Calculated properties

Sc1 Si1 (Pnma) by r2SCAN → density of states within about 0.2 eV of the Fermi level 0.459 states/eV per atom
Cu1 La1 Y1 Zn1 (F$\bar{4}$3m), in the LaYAgZn lattice by HSE06 → lowest optical phonon at the zone centre (negative if imaginary) 61.30 cm⁻¹
Se1 V1 (P$\bar{6}$m2) by r2SCAN → theoretical band gap 0.00 eV
Ag2ZnSnSTe3 (Cm) by PBEsol → energy of formation -0.19 eV per atom
Ag2SiS2Te (Imm2) by r2SCAN (remark: doubtful) → mean electron mass 0.18 electron masses
As4 B1 In3 (Pmm2) by MS0 → theoretical band gap 0.00 eV
ordered Mg$_{0.75}$Cd$_{0.25}$O (P$\bar{6}$m2) by HSE06 → energy of formation -2.27 eV per atom
ordered Mg$_{0.25}$Cd$_{0.5}$Zn$_{0.25}$Te (Pmm2) by PET-MAD-S 1.6 (machine-learned potential) → shear modulus (Hill average) 15.18 GPa, Young's modulus (Hill average) 40.37 GPa, highest zone-centre vibration of the computed cell 255.5 cm⁻¹, energy of mixing from Cd3ZnTe4 and Mg3ZnTe4 in the Pmm2 structure -3.761 meV/atom, Poisson's ratio (Hill average) 0.329, longitudinal speed of sound in a polycrystal 3.393 km/s